TiCl4 adsorbed on the clean Ir(111) surface, coverage 0.98 per nm², intact | rev-vdW-DF2 | shortest Ti-Ir bond length between adsorbate and surface 2.39 angstrom